Task: estimate the r2SCAN+rVV10 result for the (10-14) BiNaSe2 surface in #166.
Answer: valence band maximum below the vacuum level 5.03 eV

Q: What does r2SCAN+rVV10 give for the (010) P2O3F4 surface in #54?
A: The valence band maximum below the vacuum level is 8.19 eV.

Task: estimate the r2SCAN+rVV10 result for the (110) InCd2AgS4 surface in #31.
Answer: valence band maximum below the vacuum level 6.05 eV

Task: estimate the r2SCAN+U result for the (100) surface of Rb2Ti4O9 in C2/m.
Answer: valence band maximum below the vacuum level 3.93 eV

Task: estimate the r2SCAN+rVV10 result for the (010) GaTeCl surface in #58.
Answer: valence band maximum below the vacuum level 6.78 eV

Task: estimate the r²SCAN result for the (20-1) TiAl4O8 surface in #12.
Answer: valence band maximum below the vacuum level 8.39 eV

Q: What does r2SCAN+rVV10 give for the (0001) surface of Na2LiP in P63/mmc?
A: The valence band maximum below the vacuum level is 2.38 eV.

Task: estimate the r²SCAN result for the (11-24) Bi2Ba4O9 surface in #194.
Answer: valence band maximum below the vacuum level 3.57 eV

Q: What does r2SCAN+rVV10 give for the (10-14) surface of Pb2TeSe in R-3m?
A: The valence band maximum below the vacuum level is 4.69 eV.

Q: What does r2SCAN+rVV10 give for the (11-1) surface of RbH3P2O6 in P-1?
A: The valence band maximum below the vacuum level is 6.82 eV.

Q: What does r²SCAN give for the (112) scheelite-type ScLiF4 surface?
A: The valence band maximum below the vacuum level is 9.22 eV.

Task: estimate the r2SCAN+rVV10 result for the (010) surface of C18H5BO2NSClF10 in P-1.
Answer: valence band maximum below the vacuum level 6.56 eV

Q: What does r2SCAN+U give for the (1-10) Mn3Na2O7 surface in #2?
A: The valence band maximum below the vacuum level is 3.22 eV.

Task: estimate the r²SCAN result for the (001) surface of anti-Ruddlesden-Popper Ba4Sb2O in I4/mmm.
Answer: valence band maximum below the vacuum level 3.05 eV

Q: What does r²SCAN give for the (110) BeCa2N2 surface in #139?
A: The valence band maximum below the vacuum level is 3.71 eV.

Q: What does r²SCAN give for the (110) B3 BeSe surface?
A: The valence band maximum below the vacuum level is 6.22 eV.